Calculated properties

## TbH2O2Cl(010) slab [P21/m], t_film = 5.4 Å
HSE03 results
remark: not the ground state
E_vac − E_CBM: 2.33 eV

## CdMg5S6, film with its surfaces parallel to the (010) planes, approximately 11 Å thick, {110} in cubic notation, with selenium replacing the outermost sulfur
HSE06 results
E_vac − E_CBM: 3.35 eV